Calculated properties

AlCrSe3 (Pnma) was studied in DFT (r2SCAN), where its magnetisation μ0M equals 0.29 T.
Within r²SCAN+rVV10, PtRh3Se8 (C2/m) is found to have a resistivity–mean free path product along the worst axis of 24.0 ×10⁻¹⁶ Ω m².
Sr2Mg6Ga3 (P-62m) was studied in DFT (r2SCAN), where its Ga quadrupolar coupling constant CQ (absolute value) equals 10.6 MHz and its highest Ga NQR frequency equals 5.79 MHz.
Within DFT (r2SCAN), AgGe2AsS6 (C2/c) is found to have an effective mass of electrons at an angle of 10° to the normal of the ab plane of 0.84 m0, an electron mass parallel to the b-axis of 1.5 m0 and an electron mass 10° off the a-axis of 1.7 m0.
Within r²SCAN+rVV10, spinel Y2ZnSe4 is found to have a ⟨q_Bader⟩(Y) of 1.96 e, a ⟨q_Bader⟩(Zn) of 0.91 e and a ⟨q_Bader⟩(Se) of -1.21 e.
Within r²SCAN+rVV10, CoPd2Se6 (C2/m) is found to have a L* value of 78, a CIE a* of -1, a b* of -1 and a CIELAB chroma C* of 2.
Within r²SCAN+rVV10, In3Sb2 (P-3m1) is found to have an ε″ (interband, 0.5 eV) of 20, an ε″ (interband, 0.75 eV) of 32, an ε″ (interband, 1 eV) of 41, an ε″ (interband, 1.25 eV) of 38, an ε″ (interband, 1.5 eV) of 34 and an ε″ (interband, 2 eV) of 33.
Li3Pb2USe6 (C2/m) was studied in r²SCAN+rVV10, where its shortest Li–Se bond length equals 2.72 angstrom, its shortest U–Se bond length equals 2.75 angstrom and its shortest Pb–Se bond length equals 3.02 angstrom.